When a two-dimensional (2D) nanosheet of Ge3TeSeS4 is calculated with LDA (remark: doubtful), the EA is 5.7 eV.
We ran LDA on a nanosheet of GST-124 (+2% uniaxial strain along the shortest lattice vector, other dimensions fixed) (remark: doubtful) and found that its EA is 5.1 eV.
When a nanosheet of Hg$_{6}$TeS$_{3}$Se$_{2}$ is calculated with r2SCAN (remark: doubtful), the EA is 4.9 eV.
When a two-dimensional structure of GeBiSbTe4 (+2.4% biaxial strain in its plane) is calculated with SCAN (remark: doubtful), the EA is 5.3 eV.
We ran PBEsol on a sheet of PbFI and found that its EA is 4.3 eV.
When a nanosheet of zirconium(IV) oxide is calculated with LDA, the EA is 3.7 eV.
When a sheet of ThNI is calculated with r2SCAN, the EA is 3.0 eV.
We ran r2SCAN on a nanosheet of zirconium triselenide and found that its EA is 4.7 eV.
We ran r2SCAN on a nanosheet of B$_{2}$NAs and found that its EA is 3.9 eV.
We ran SCAN on a nanosheet of MoW$_{2}$S$_{6}$ and found that its EA is 4.3 eV.
When a nanosheet of iron trichloride is calculated with r2SCAN (remark: not the ground state), the EA is 6.6 eV.
When a nanosheet of indium(II) selenide (uniaxial strain of +0.8% parallel to the shortest primitive vector) is calculated with PBEsol+D3(BJ), the EA is 4.2 eV.
When a nanosheet of ScGeBiTe$_{4}$ (+0.5% in-plane biaxial strain) is calculated with HSE06 (remark: doubtful), the EA is 5.0 eV.
We ran r2SCAN on a nanosheet of ordered PbS$_{0.5}$Se$_{0.5}$ (-0.8% in-plane biaxial strain) (remark: doubtful) and found that its EA is 2.6 eV.
We ran revTPSS on a nanosheet of Ge$_{2}$Bi$_{2}$S$_{5}$ (using the Ge$_{2}$Bi$_{2}$Se$_{5}$ cell parameters) and found that its EA is 5.6 eV.
We ran HSE06@PBE on a sheet of As4S3Te3 (+1.5% biaxial strain in its plane) (remark: doubtful) and found that its EA is 4.9 eV.
When a nanosheet of zinc(II) chloride (+1.5% in-plane biaxial strain) is calculated with PBEsol+U, the EA is 3.0 eV.
We ran HSE06+D3(BJ) on a nanosheet of Ga4TeSeS2 (-0.75% uniaxial strain along a shortest lattice vector) (remark: doubtful) and found that its EA is 3.5 eV.
When a nanosheet of ordered SnSe$_{0.75}$Te$_{0.25}$ (+2.25% in-plane biaxial strain) is calculated with PBEsol, the EA is 3.6 eV.
When a sheet of NpSO5 (+3.6% biaxial strain in its plane) is calculated with HISS, the EA is 5.0 eV.
When a nanosheet of USbAsO$_{6}$ (+2% in-plane biaxial strain) is calculated with PBEsol (remark: doubtful), the EA is 4.2 eV.
We ran rSCAN on a sheet of Tl3Ga3Se4Te2 (remark: doubtful) and found that its EA is 4.6 eV.
We ran PBEsol+D3 on a nanosheet of gallium sesquitelluride and found that its EA is 4.5 eV.
We ran r2SCAN on a nanosheet of plumbous iodide and found that its EA is 3.8 eV.
We ran r2SCAN on a nanosheet of titanium disulphide (+2% in-plane biaxial strain) and found that its EA is 5.7 eV.
When a sheet of GeBiGaTe4 is calculated with HSE06 (remark: doubtful: this k-mesh is coarse for a metal), the EA is 4.7 eV.
We ran r2SCAN on a sheet of B2NP (on the lattice of B2NAs) and found that its EA is 3.7 eV.
When a nanosheet of ordered W$_{0.5}$Mo$_{0.5}$O$_{3}$ (+0.8% in-plane biaxial strain) is calculated with LDA (remark: doubtful), the EA is 6.9 eV.
We ran PBEsol on a nanosheet of GeSbGaTe$_{4}$ (remark: doubtful) and found that its EA is 4.7 eV.
When a sheet of SnS2 (-2.4% biaxial strain in its plane) is calculated with HSE06@PBE, the EA is 4.8 eV.
We ran LDA on a nanosheet of SnSiS$_{2}$Se$_{2}$ and found that its EA is 5.6 eV.
We ran r2SCAN on a nanosheet of HfSnS$_{2}$Se$_{2}$ and found that its EA is 6.2 eV.